Computed values

According to r2SCAN+D3(BJ), TeAt (P-1) (remark: without LO-TO splitting) has a highest Γ-point phonon frequency of 162 cm^-1.
According to PET-OMAD-S (machine-learned potential), BaMgAl3 (I-4m2) has a volume of 24 Å³/atom.